When an O atom (bonded to 3 In and 1 Zn; 3.98 Å from the defect) at interstitial H (charge +1; as a hydroxyl; nearest metals Ga at 2.5 Å, Ga at 2.6 Å, In at 2.6 Å, Ga at 2.9 Å and Zn at 3.1 Å) in InGaZnO4 (amorphous) is calculated with DFT-r2SCAN (remark: not checked against measurements; a learned potential made the glass; without the cell's charged background, about 0.2 eV higher per unit of positive charge; with the core hole its sign may differ), the initial-state ΔBE(O 1s) vs. the O mean in the defect-free film is -0.10 eV and the initial-state chemical shift of the O 1s XPS binding energy from the same atom's defect-free value is 0.03 eV.